Task: estimate the LDA result for As4 Si4 Ta3 W1 [#99].
Answer: energy of formation -0.49 eV/atom

Q: What does r²SCAN give for Mg5 O7 Zn2 [#12]?
A: The energy of formation is -2.58 eV/atom.

Task: estimate the HSE result for schafarzikite-type MgSb2O4.
Answer: energy of formation -1.76 eV/atom

Task: estimate the r²SCAN result for Ga1 O6 Pb1 Sr1 Ta1 [#146].
Answer: energy of formation -2.58 eV/atom

Q: What does r²SCAN give for Ca2 O5 Pd3 [#65]?
A: The energy of formation is -1.67 eV/atom.

Q: What does r2SCAN+rVV10 give for pure-silica chabazite (SiO2)?
A: The energy of formation is -3.00 eV/atom.
Experimentally, SiO2 (α) has a formation enthalpy of -3.146 eV/atom (single crystal, 298.15 K, calorimetry).

Q: What does r2SCAN+rVV10 give for Hf1 Ra1 Te3 [#63]?
A: The energy of formation is -1.35 eV/atom.

Task: estimate the r²SCAN result for Hf2 Mo1 Si2 V1 [#115].
Answer: energy of formation -0.74 eV/atom

Q: What does r2SCAN+rVV10 give for C9 Cs2 Zr9 [#129] (without spin polarization)?
A: The energy of formation is -0.83 eV/atom.

Q: What does r2SCAN+rVV10 give for CsRb(SH)(SeH) [P21/m]?
A: The energy of formation is -0.88 eV/atom.

Q: What does r2SCAN+rVV10 give for ZnAlSbTe [Cc]?
A: The energy of formation is -0.35 eV/atom.

Q: What does r²SCAN give for Hg2 Mg5 Rh4 [#166]?
A: The energy of formation is -0.38 eV/atom.

Q: What does r²SCAN give for Li15MnPO7 [P1]?
A: The energy of formation is -1.67 eV/atom.

Q: What does r2SCAN+rVV10 give for Bi4 C8 Cs1 Na1 Se2 [#12]?
A: The energy of formation is -0.23 eV/atom.

Q: What does r2SCAN+rVV10 give for Ca1 O13 Si3 Y4 [#147]?
A: The energy of formation is -3.64 eV/atom.

Task: estimate the r2SCAN+rVV10 result for Ac1 Se3 Si1 [#14].
Answer: energy of formation -1.51 eV/atom